P63mc ZnO(10-10) on Pmn21 Cu2CdSiS4(110) by r²SCAN+rVV10 => separation work 0.775 J/m^2, minimum atom–atom distance between film and substrate 2.00 Å, interface dipole 0.0905 eV
NdMg$_{2}$(110) (Fd$\bar{3}$m)/AlSb(110) (F$\bar{4}$3m) by r²SCAN+rVV10 (remark: this method failed a lab check: work of separation) => separation work 1.72 J/m^2
ZrN on Si(110) by DFT-r2SCAN => energy per unit interface area 1.65 J/m^2
Fm-3m Na2S(111) on P21/m PbTi3O7(001) by r²SCAN+rVV10 with HSE06 band edges => valence band lineup (Na$_{2}$S measured from PbTi$_{3}$O$_{7}$) 0.869 eV, conduction band lineup (Na$_{2}$S measured from PbTi$_{3}$O$_{7}$) 1.17 eV
Sn in Cu by DFT-r2SCAN => d(SFE)/dc -6.47 mJ/m² per at.%, γ$_{SFE}$ (pure host metal) 51.1 mJ/m², solute-induced volume change ΔV per solute atom 10.6 Å3
BaSnO$_{3}$(100) (Pm$\bar{3}$m) covered by Al(100) (Fm$\bar{3}$m), lattice match 2 by r²SCAN+rVV10 with HSE06 band edges (remark: this method failed a lab check: a barrier's change between two metals on one substrate) => barrier height Φ$_{Bn}$ -0.580 eV, barrier height Φ$_{Bp}$ 3.16 eV
MgI$_{2}$(0001) (P$\bar{3}$m1) covered by Sn(110) (I4$_{1}$/amd) by r²SCAN+rVV10 with HSE06 band edges (remark: this method failed a lab check: a barrier's change between two metals on one substrate) => barrier height Φ$_{Bn}$ 1.76 eV, barrier height Φ$_{Bp}$ 2.38 eV
film of Rh(001) on Al-terminated LiAlO$_{2}$(101) by r²SCAN+rVV10 (remark: this method failed a lab check: a work of adhesion's change between two substrates) => ideal work of separation (W$_{sep}$) 1.86 J/m^2, W$_{adh}$ (upper limit 2 × metal surface energy) 1.86 J/m^2, equilibrium wetting angle θ$_{eq}$ 113 °
TiN(001) on BeO(11−20) (wurtzite structure) by r²SCAN+rVV10 with HSE06 band edges => barrier height Φ$_{Bn}$ 3.76 eV
Nb(110) (Im$\bar{3}$m)/ZnS(110) (F$\bar{4}$3m) by r²SCAN+rVV10 (remark: this method failed a lab check: work of separation) => separation work 2.43 J/m^2
D019 yttrium trialuminide by DFT-r2SCAN => mean atomic volume 19.6 A^3/atom
Nb$_{4}$BaO$_{11}$ in P6$_{3}$22, no. 182 by DFT-r2SCAN => mean atomic volume 13.5 A^3/atom